Computed values

When AlSi₅B₂₃ [P1, #1] is calculated with diffusion Monte Carlo on cohesion (with LDA's fixed nodes), the cohesive energy by diffusion Monte Carlo is 5.73 eV per atom.
We ran r2SCAN+rVV10 on FeScSe₃ [P3m1, #156] and found that its largest atomic moment is 3.46 μB, its magnetisation is 0.00 T and its lead of parallel spins over the best other order is -345 meV per magnetic atom.
When TiRu₂O₇ [Pnma, #62] is calculated with r2SCAN+rVV10, the volume is 10.5 Å³ per atom.
When TiMn7Co16Si8 [Fm-3m] is calculated with DFT (r2SCAN), the largest atomic moment is 3.15 μB, the magnetisation is 1.23 T, the size of the spin polarisation at Fermi level is 100 % and the lead of parallel spins over the best other order is 51 meV per magnetic atom.
When TiIr2O6 [Pmn21] is calculated with DFT (r2SCAN), the formation energy is -1.71 eV per atom.
When K₂GaAlS₄ [I4̄, #82] is calculated with the RPA on formation and cohesion (on r2SCAN's orbitals), the formation energy by the RPA is -1.37 eV per atom.
When Sr₂CrRuO₆ [P4/mcc, #124] is calculated with r2SCAN+U, the formation energy is -2.44 eV per atom.
We ran r2SCAN+rVV10 on SnRu₂Se₄ [Fd3̄m, #227] and found that its calculated band gap is 0.00 eV.